Calculations on EuPt4B [P6/mmm] with time-dependent LDA yield an energy of the dominant peak in the electron energy-loss spectrum from time-dependent DFT of 32.0 eV.

Calculations on ThUB24 [P4/mmm] with time-dependent LDA yield an energy of the dominant peak in the electron energy-loss spectrum from time-dependent DFT of 23.8 eV.